crystal & space group & method & ΔE$_{f}$ [eV per atom] \\
\hline
Cu$_{4}$Zn$_{3}$ & R-3 & r²SCAN & -0.09 \\